r²SCAN run on Rh2Y(21-30) slab (space group P63/mmc, No. 194) finished: vacuum work function = 3.61 eV
r²SCAN run on Pd5Ni (space group Cmmm, No. 65) finished: net magnetic moment μ = 0.46 μB per atom
r²SCAN run on Os3Nd2CaSi9(313) slab (space group Fmm2, No. 42) finished: surface formation energy = 1.50 J m⁻²
r²SCAN+rVV10 run on Pt2SnO6 (space group P-31m) finished: modulus of elasticity in shear = 53 GPa, E-modulus = 133 GPa
the study of doping limits (r²SCAN, against HSE06's band edges) run on InGeF7 (space group P-1, No. 2) finished: p-type Fermi-level pinning energy above the valence-band maximum = 0.97 eV
r²SCAN+rVV10 run on KSi2As2 (space group Immm) finished: atomic volume = 27.1 Å^3/atom
the study of a defect in HSE06 (with r²SCAN+rVV10's lattice and size correction) run on GaSeBr (space group R3m, No. 160), F-on-Se substitution (F_Se) finished: ionisation energy of the F donor (E_CBM − ED) from HSE06 = 0.85 eV, EA − E_VBM of the defect (HSE06) = 1.82 eV, HSE06-calculated depth ΔE of the deepest defect level from the closer of Ec and Ev = 0.85 eV
r²SCAN run on Ga2Li8As2S3 (space group P-3m1, No. 164) finished: formation energy per atom = -1.13 eV/atom
r²SCAN+rVV10 run on LuCsTe2 (space group P63/mmc, No. 194) finished: formation energy per atom = -1.58 eV/atom
r²SCAN run on LaAlWO6 (space group P-31c) finished: atomic volume = 12.8 Å^3/atom
r²SCAN+rVV10 run on GaLa4Te3 (space group Pm-3m, No. 221) finished: net magnetic moment μ = 0.00 μB per atom
r²SCAN run on MoLi9N5 (space group I-4, No. 82) finished: mass per unit volume = 2.63 g cm⁻³, formation energy with respect to competing phases = 16 meV/atom, cohesion energy = 3.65 eV/atom
r²SCAN run on MoMgSr2O6(100) slab (space group I4/m, No. 87) finished: surface formation energy = 1.16 J m⁻²
r²SCAN+rVV10 run on OsHfN4 (space group Cmcm, No. 63) finished: formation energy per atom = -0.28 eV/atom
r²SCAN run on NiCaO3 (space group Pnma, No. 62) finished: formation energy per atom = -1.92 eV/atom
r²SCAN run on La7O15 (space group Cm, No. 8) finished: K0 = 104 GPa
r²SCAN run on AlScO3 (space group C2/m, No. 12) finished: mass per unit volume = 3.55 g cm⁻³, formation energy with respect to competing phases = 30 meV/atom, cohesion energy = 6.78 eV/atom; vs experimental value: AlScO3 (perovskite, Pnma): density 4.28 g/cm³
r²SCAN+rVV10 run on TiBiLiO4 (space group P2/c, No. 13) finished: closest approach in energy of the top valence band to the next lower band around the VBM = 0.00 eV, hole effective mass in the lightest direction = 0.86 mₑ, absolute VBM offset between spin channels = 0.00 eV, VB1–VB2 splitting at the VBM = 0.00 eV
r²SCAN+rVV10 run on Bi5Pb4Te5(010) slab (space group Imm2, No. 44) finished: surface formation energy = 0.35 J m⁻²
GW (G₀W₀@r²SCAN) run on layered α-AlLiO2, start: r²SCAN finished: theoretical electronic band gap = 10.10 eV
SCAN run on NbTiO4 (space group Pc, No. 7) finished: theoretical electronic band gap = 0.00 eV
HSE run on LaSiCN (space group I212121, No. 24) finished: net magnetic moment μ = 0.00 μB per atom
HSE run on AlCaLiN2 (space group P21/c, No. 14) finished: theoretical direct gap Eg^dir = 4.04 eV
r²SCAN+rVV10 run on PbRb2Br4 (space group Pbca, No. 61) finished: theoretical electronic band gap = 2.97 eV